DFT results

tetragonal Mg2PdF6 in P42/mnm | r2SCAN | magnetic moment 0.00 μB/atom
kesterite Cu2BeSnS4 | HSE06 | formation energy -0.63 eV/atom
tetragonal V2O(PO4) in I41/amd | r2SCAN | density 3.94 g/cm³ | energy above competing phases -2 meV/atom | cohesive energy 5.91 eV/atom | states at Fermi level 0.13 per eV per atom
orthorhombic MgGaI3 in Pnma | r2SCAN | shear modulus 7 GPa | Young's modulus 17 GPa